Computed values

[RPBE] Ti diffusion along the coincidence interface of Ir(111) with Si-terminated 3C-SiC(111), matched at 4:3 surface cells, rotated by 30°, SiC strained by 1.9% and 1.9% (remark: the same calculation in r2SCAN missed its lab check; an idealized interface): segregation energy from its most stable site in bulk Ir (negative if bound) = -0.18 eV
[DFT-r2SCAN] diffusion of Ge along the coincidence interface between Ir(111) and Ti-terminated TiN(111), matched at 16:13 surface cells, rotated by 13.9°, TiN strained by 0.8% and 0.8% (remark: this method missed its lab check; an idealized interface; metastable, as the host can rebuild around the defect): segregation energy from its most stable site in bulk Ir (negative if bound) = -0.24 eV
[RPBE] Si diffusion along the Σ5 (210)[001] symmetric tilt grain boundary in fcc Ir (remark: the same calculation in r2SCAN missed its lab check): segregation energy from its most stable site in bulk Ir (negative if bound) = -1.21 eV